low-density amorphous InGaZnO₄ (5.24 g/cm³), O atom (bonded to 1 Ga and 2 Zn; 2.88 Å from the defect) at interstitial H (charge +1; as a hydroxyl; nearest metals Zn at 2.6 Å, In at 2.6 Å, In at 2.7 Å, Zn at 2.9 Å and Zn at 3.1 Å) / r²SCAN (remark: not checked against measurements; a learned potential made the glass; without the cell's charged background, about 0.2 eV higher per unit of positive charge; with the core hole its sign may differ) / initial-state O 1s binding-energy shift (relative to its element's mean in the defect-free film): -0.24 eV / initial-state O 1s binding-energy shift (relative to the same atom without the defect): 0.12 eV